Simulation summary

Task: estimate the DFT-PBEsol result for the CaNi2Si (10-10) surface (P63/mmc, hexagonal) (film thickness 3.4 Å).
Answer: surface energy γ 1.88 J/m^2

Q: What does r²SCAN+D3(BJ) give for a sheet of ScInSe3 (P3m1) (2 layers)?
A: The average nearest-neighbor distance ⟨d_NN⟩ is 2.582 angstrom, the vertical height h between the lowest and highest atoms is 16.44 angstrom and the mean layer spacing is 9.803 angstrom.

Q: What does HSEsol give for an ultrathin sheet of boron nitride (P-6m2, hexagonal) (number of layers: 2) (remark: doubtful)?
A: The ionization potential (IP) is 6.69 eV.

Task: estimate the DFT-PBE result for the CaFe2PAs (100) surface (I4mm, tetragonal) (film thickness 5.7 Å) (remark: doubtful).
Answer: calculated bandgap energy 0.00 eV

Task: estimate the rSCAN result for the ordered MgS0.6Se0.4 (11-20) surface (R3m, rhombohedral) (film thickness 8.2 Å) (remark: doubtful: it includes the strain energy of another functional's geometry).
Answer: surface energy γ 0.56 J/m^2

Q: What does DFT-PBE give for a neutral Al monovacancy (site 2 of 3) in LuAl3O6 (R3, rhombohedral) (40-atom supercell, referenced to the pure elements)?
A: The ΔE_f is 11.14 eV.

Task: estimate the SevenNet-0 (machine-learned potential) result for the ZrGaH3 (001) surface (Cmcm, orthorhombic) (film thickness 8.2 Å) (remark: doubtful: the cell's symmetry or starting geometry may have kept it from a lower structure).
Answer: surface energy γ 0.70 J/m^2

Q: What does DFT-PBE give for substitutional Sn on the Bi site (site 3 of 3) in Bi3AlO6 (R3, rhombohedral) (1 in every 9 substituted)?
A: The lattice parameter along the a axis is 5.798 angstrom, the cell parameter along the c axis is 14.62 angstrom, the ⟨d⟩ from the doped site to its 6 NNs is 2.129 angstrom and the change in average atomic volume is -3.022 %.

Q: What does DFT-r2SCAN give for the NiAl6 (11-20) surface (R-3m, rhombohedral) (film thickness 5.6 Å) (remark: doubtful: it includes the strain energy of another functional's geometry)?
A: The surface energy γ is 1.22 J/m^2.

Q: What does DFT-PBEsol give for a neutral interstitial C atom in hexagonal pentatantalum trisilicide (supercell size: 32 atoms)?
A: The displacement d_max of the most displaced host atom is 0.064 angstrom.

Task: estimate the DFT-PBE result for a (001) surface slab of manganese monoboride (~8 Å thick, outermost Mn replaced by Cr).
Answer: density of states N(E) averaged over approximately E_F ± 0.2 eV 0.703 states/eV per atom, spin polarization around the Fermi energy 36.07 % and max. atomic spin moment m_s 1.828 Bohr magnetons

Task: estimate the PET-OMAD-S (machine-learned potential) result for Hg4ZnCdTe6 (C2, monoclinic).
Answer: v_t (polycrystal) 1.263 km/s and Debye temperature Θ_D from the average sound velocity 136.6 K

Task: estimate the DFT-PBE result for substitutional N on the S site in zinc blende ZnS (doped with 6.25% nitrogen).
Answer: lattice parameter along the a axis 5.389 angstrom, ⟨d⟩ from the doped site to its 4 NNs 1.978 angstrom and change in average atomic volume -3.216 %

Task: estimate the MACE-MPA-0 (machine-learned potential) result for MgAu2Al (P63/mmc).
Answer: average volume per atom 18.2 A^3/atom

Q: What does DFT-PBE give for a (111) surface slab of rhodium (~9 Å thick, outermost Rh replaced by Cu)?
A: The density of states N(E) averaged over approximately E_F ± 0.2 eV is 1.265 states/eV per atom.

Q: What does WC give for the D019 trititanium aluminide (0001) surface (film thickness 6.9 Å)?
A: The calculated bandgap energy is 0.00 eV.
Measurements on bulk Ti3Al (P63/mmc) find a band gap of 0 eV (metallic, no gap).